Simulation summary

We ran PBEsol + Landauer transport on Mn at the Σ17 [001] (530) STGB in Mo (bcc) (substitutional (Mo replaced), solute loading 1.15 atoms per nm²) (remark: the same calculation in r2SCAN missed its lab check on pure metals' clean boundaries; what a magnetic solute adds depends strongly on the functional; the functionals differ on the solute's moment; may not be converged) and found that its excess specific resistance relative to the clean boundary is -0.033 fΩ m², its RA product is 0.778 fΩ m², its 1 − T̄ (T̄ = mean electron transmission probability) is 49.0 % and its G/A (Landauer) is 0.6299 ×10¹⁵ S/m².

We ran r²SCAN on an In atom (bonded to 4 O and 1 H; to 5 O without the defect; 2.07 Å from the defect) at interstitial H (charge -1; as H on metal; nearest metals Ga at 1.6 Å, In at 2.1 Å, In at 2.9 Å, Zn at 3.4 Å and Ga at 3.7 Å) in amorphous InGaZnO_x (In/Ga/Zn molar ratio 2/1/3) (remark: not checked against measurements; a learned potential made the glass; usually not the lowest form at this charge; includes a lasting rearrangement of the glass; without the cell's charged background, about 0.2 eV higher per unit of positive charge; with the core hole its sign may differ) and found that its In 1s BE shift (initial state only) vs. mean In BE of the defect-free film is 0.35 eV and its initial-state indium 1s core-electron binding energy minus that of the same atom without the defect is 0.11 eV.

We ran r2SCAN+rVV10 on I-covered Si(100) at 3.4 I atoms/nm², starting from the clean p(2×2) buckled-dimer surface (1.18 nm² surface cell) (remark: from a provisional projection) and found that its mean I-Si ICOHP for added iodine bonded to 1 Si is -5.49 eV and its ICOBI_avg (I–Si) for added I with 1 I–Si bonds is 0.96.

When inward diffusion of O at the Si-terminated C49-TiSi2(021) surface (axes a < c < b, 1.2 O atoms/nm², from its most stable site up to 2.37 Å deep to that 2.37 to 4.73 Å deep) is calculated with rev-vdW-DF2 + harmonic transition-state theory (remark: not checked against measurements; the real surface would probably be partly covered by its own adatoms; metastable, as a structure with a displaced host atom lies lower), the log10 k (k in s⁻¹) at 200 °C is 1.6, the log10 k (k in s⁻¹) at 300 °C is 3.6 and the log10 k (k in s⁻¹) at 400 °C is 5.0.

When the reaction PH3(g) → PH2* + H* (dissociative adsorption; PH2 goes to the Ga atom and H to the As atom) at two bonded surface atoms (bare Ga and bare As) on adsorbate-free GaAs(110) at an in-plane lattice strain of −1.5% (1.31 nm² surface cell) is calculated with r2SCAN+rVV10, the Bader charge of the reacting As atom at the transition state is -0.61 e, the Bader charge of the reacting Ga atom at the transition state is 0.76 e, the Bader charge of the reacting P atom at the transition state is 0.81 e and the Bader charge of the reacting H atom at the transition state is 0.02 e.

We ran PBE0-D3(BJ)/SMD//B3LYP-D4 with 12 explicit outer waters on the acid dissociation [Sr(C6H6O7)(H2O)6] ⇌ [Sr(C6H5O7)(H2O)5]⁻ + H2O + H⁺ in aqueous solution (ligand, in any protonation state: citrate) (remark: the same calculation in ωB97M-V/SMD missed its lab check; the method's mean absolute error on like measurements is 2.2 log units) and found that its pK_a at 25 °C is 0.9.

We ran TASK on an O vacancy defect near the polar-face SiO2/4H-SiC interface, model no. 3 (depth 5.3 Å in a-SiO2 from interface 1, on Si-face 4H-SiC (0001), site with 2 Si bonds) (remark: one site in one model; a metastable level in HSE06; not converged with the cell's size; the same calculation in HSE06 missed its lab check) and found that its +2/+1 trap level above the valence band edge of 4H-SiC is 1.45 eV.

When an O dangling bond (backed by one Si) with added H near the interface of SiO2 on Si(001) under 1.5% biaxial tension (5.4 Å into the amorphous SiO2 from interface 1) is calculated with HISS (remark: one site in one model; a lower structure may be missing; the same calculation in HSE06 missed its lab check), the reaction energy ΔE for passivation with a reservoir of H2 molecules (Fermi level in the middle of the silicon band gap, negative when exothermic) is -2.66 eV.

When a nearest-neighbor N_O–v_Sc pair in cubic Sc2O3 in No. 206 (most stable configuration of each charge state) is calculated with DD-r2SCAN (remark: its two charges lie on unlike sites or axes; not checked against measurements), the (+4/+2) transition level above the valence band is 1.44 eV, the pressure coefficient of the (+4/+2) transition level relative to the valence band maximum is -22 meV/GPa and the rate of change with pressure of E_C − E_T for the (+4/+2) level is 30 meV/GPa.

We ran r²SCAN on a Ga atom (bonded to 5 O at 1.85 to 1.99 Å) in a-InGaO (In:Ga = 1:5) (defect-free, melt-quenched sample 8) (remark: such values missed their lab check; a learned potential made the glass; the sign means little, as η is near 1) and found that its ⁷¹Ga quadrupolar coupling constant C_Q is -18.0 MHz and its η_Q is 0.95.

We ran HSE06 on a nearest-neighbor Ge_Y–N_O pair in cubic Y2O3 (most stable configuration of each charge state) (remark: not checked against measurements) and found that its V_rel (q = +1, E_F = VBM) is -8.0 Å^3 and its relaxation volume at charge +1, Fermi level at the bottom of the conduction band is -3.4 Å^3.

We ran r²SCAN on an O atom (bonded to 1 Ga and 2 Zn; 2.63 Å from the defect) at an O vacancy with one H 2.0 Å away (charge -1; as H on metal; the missing O was bonded to 1 In and 2 Ga; the metals nearest to the vacant site are Ga at 1.5 Å, In at 1.6 Å, Ga at 2.3 Å, Ga at 3.3 Å and Zn at 3.6 Å) in amorphous InGaZnO_x (In/Ga/Zn molar ratio 1/4/1) (remark: such values missed their lab check; a learned potential made the glass; metals trap two of the electrons, and in HSE06 such forms are almost never as stable as charge +1) and found that its oxygen-17 quadrupolar coupling C_Q is 5.86 MHz and its η_Q is 0.41.

When the gas-phase formation of WOI4 and HCl from WOClI3 and HI by protonolysis is calculated with ωB97M-V//ωB97X-D3(BJ) (remark: this method missed its lab check on activation energies), the activation enthalpy at 298 K relative to the separated reactants on the singlet surface is 47.0 kJ/mol.

We ran HISS on a Si vacancy near the interface of a HfO2/SiO2 stack on Si(110) (6.5 Å into the Si from interface 4, the lower (110) face of Si against SiO2, at a site bonded to 4 Si, Fermi level at the VBM of Si, against Si) (remark: one site in one model; not checked against measurements) and found that its formation energy of the defect with charge q = 0 is 4.60 eV.

When a nearest-neighbor Sr_Hf–Ti_Hf pair in ZrHfO4 in No. 7 (polar orthorhombic phase, Hf and Zr in alternate (001) planes, charge -1, spin 1/2, about C1 symmetry, nucleus: Zr with 7 O at 2.02 to 2.40 Å, 2.1 Å from the atom with the most spin) is calculated with r2SCAN on HSE06 geometries (remark: this charge is never the stable one; the isotropic part lacks core polarization; in a test radical the isotropic part was over 25% off the all-electron value), the axial hyperfine parameter b of ⁹¹Zr (defined by A∥ = a + 2b) is 0.72 MHz.

We ran r²SCAN on Ir_Al in AlGa7As8 in No. 216 (alloy with an ordered atomic arrangement) (remark: this charge state isn't settled) and found that its iridium Bader net charge at a total defect charge of -1 is -0.34 e.

We ran HISS on oxygen-vacancy–hydrogen complex near the interface of an amorphous Al2O3 film on amorphous SiO2 (in the amorphous Al2O3, 1.2 Å away from interface 2) (remark: one site in one model; the same calculation in HSE06 missed its lab check) and found that its +1/-1 CTL referenced to the VBM of amorphous Al2O3 is 4.92 eV.

We ran DD-r2SCAN on a nearest-neighbor W_Hf–v_O pair in monoclinic HfO2 in No. 14 (oxygen site having 3 hafnium neighbours, mean distance 2.08 Å, excess of spin-up over spin-down worth 2 μB at charge -2 and 1 μB at charge -3) (remark: the spin is unsure; the host also self-traps holes; such values missed their lab check) and found that its E_em^vert (h⁺ capture, initial q = -3) is 4.76 eV and its vertical absorption energy for exciting a valence band electron to the defect at charge -2 is 6.38 eV.

When N diffusing interstitially in IrO2 in No. 136 (N replacing O at rest, the O atom kicked out, gas reference N2 at 1 bar, dilute, no compounds formed) is calculated with r2SCAN+rVV10 + harmonic transition-state theory on rescaled r2SCAN geometries and vibrations (remark: not checked against measurements), the base-10 logarithm of the permeability in atoms per meter per second at 100 °C is -66.3, the base-10 logarithm of the permeability in atoms per meter per second at 400 °C is -28.6 and the base-10 logarithm of the permeability in atoms per meter per second at 800 °C is -11.0.

When a slab of hexagonal wurtzite ZnO(0001) in contact on both sides with the Mo-terminated surface of short-circuited MoN(0001) electrodes (8 cation planes thick, NiAs-type MoN strained to fit the film, single domain) is calculated with PBEsol with a finer k-mesh on r2SCAN+rVV10 geometries (remark: the same calculation in HSE06 missed its lab check; an interface reacted; a band edge is near the Fermi level in r2SCAN+rVV10, so carriers may spill into the film), the φ_Bn at the interface where P points from the electrode into the film is -0.92 eV, the electron Schottky barrier height with polarization pointing toward the interface is -1.20 eV, the E_F − E_V at the interface that the polarisation points away from is 1.62 eV and the hole Schottky barrier height with polarization pointing toward the interface is 1.90 eV.

When the reaction N-H* + P(NMe2)3 → N-P(NMe2)2* + HNMe2 (first ligand exchange) on (0001)-oriented beta-Si3N4 with surface concentrations of 6.0 NH2/nm2 and 6.0 NH/nm2 (1.50 nm² supercell) is calculated with r2SCAN+rVV10 (remark: charges from the smooth valence density), the Bader charge on the reacting H atom in the transition state is 0.53 e and the Bader charge on the reacting P atom in the transition state is 1.86 e.

We ran HSE06 on r2SCAN geometries on a Zn atom (bonded to 4 O; 2.97 Å from the defect) at an O vacancy (charge 0; the missing O was bonded to 3 In and 1 Zn; nearest metals Zn at 1.7 Å, In at 2.0 Å, In at 2.2 Å, In at 2.8 Å and Zn at 3.0 Å) in amorphous InGaZnO_x (In/Ga/Zn molar ratio 5/1/3) (remark: such values missed their lab check; a learned potential made the glass; it may ionize in a larger cell) and found that its ⁶⁷Zn quadrupole coupling constant (C_Q) is -28.6 MHz.

We ran r2SCAN+rVV10 on the reaction Si-O + CH3OH → Si-OCH3 + H-O of one molecule with one Si-O bond in non-crystalline HfSiO4 (pristine network before the molecule arrives, at one representative 1.62 Å bond from the attacked Si in its SiO4 unit to the leaving O, which bridges 2 Si at 133°) (remark: a learned potential made the glass) and found that its QTAIM charge of the attacked Si center is 3.25 e and its q_Bader(leaving O) is -1.62 e.

When amorphous Cu50Ta50 with one added P atom (atom relaxed after insertion at the largest voids, unweighted mean over sites) is calculated with r²SCAN (remark: this method missed its lab check; a learned potential made the glass; some hops end in hardly any well; other atoms move most in some hops; single hops understate the barrier to diffusion), the minimum migration energy for one hop is 0.88 eV.